formula  space group  case  method  remark  result
HfO<sub>2</sub>  Pca2<sub>1</sub>, No. 29  Si–Ti complex (Si<sub>Hf</sub>–Ti<sub>Hf</sub>), lowest formation energy configuration for each q  HSE06  the spin is unsure; not checked against measurements  minimum principal component of the elastic dipole tensor, charge state -2, Fermi level at the valence band maximum (positive for expansion) 1.2 eV; elastic dipole tensor, middle principal component, q = -2, E<sub>F</sub> at VBM, positive if the defect expands the lattice 5.7 eV; largest principal elastic dipole component, q = -2, Fermi level referenced to and set at the VBM (positive sign for lattice dilation) 9.4 eV
reaction HCO* → CH* + O* on Ni-terminated δ-Ni<sub>2</sub>Si(100) (axes b < a < c) precovered with 15.3 Si per nm²  -  A = 1.05 nm²  harmonic transition-state theory on optB88-vdW//rev-vdW-DF2  the same calculation in rev-vdW-DF2 missed its lab check on clean surfaces' barriers  decadic logarithm of the forward rate coefficient in s⁻¹ at 200 °C 7.1; decadic logarithm of the forward rate coefficient in s⁻¹ at 300 °C 8.2; decadic logarithm of the forward rate coefficient in s⁻¹ at 400 °C 9.0; lg(k<sub>rev</sub>/s⁻¹) at 300 °C, site-normalised, unit coverages -9.6
beta-Ga2O3  C2/m  Li on Ga's site next to Si on Ga's site, charge 0, spin 1/2, on the Ga site with 4 O at a mean 1.84 Å and the Ga site with 4 O at a mean 1.84 Å, about C1 symmetry, nucleus: Ga with 6 O at 1.93 to 2.08 Å, 2.01 Å from the atom with the most spin  HSE06  the isotropic part lacks core polarization  isotropic hf interaction constant a of ⁶⁹Ga -58.3 MHz; ⁶⁹Ga anisotropic hyperfine parameter b (A∥ = a + 2b) -0.53 MHz
InGaZnO<sub>4</sub> with an amorphous structure  -  O atom (neighbours Zn at 1.88 Å (which has 4 O), Zn at 2.02 Å (4 O), Zn at 2.03 Å (4 O), In at 2.31 Å (4 O); 2.54 Å from the defect) at an O vacancy holding one H (charge -1; as H on metal; the missing O was bonded to 2 In, 1 Ga and 1 Zn; nearest metals In at 1.8 Å, Zn at 1.9 Å, Ga at 2.3 Å, In at 2.6 Å and Zn at 3.0 Å)  HSE06 ΔSCF on r2SCAN geometries  not checked against measurements; a learned potential made the glass; it may ionize in a larger cell; metals trap two of the electrons, and in HSE06 such forms are almost never as stable as charge +1; without the cell's charged background, about 0.2 eV higher per unit of positive charge  E<sub>B</sub>(O 1s) − ⟨E<sub>B</sub>(O 1s, defect-free film)⟩ -0.88 eV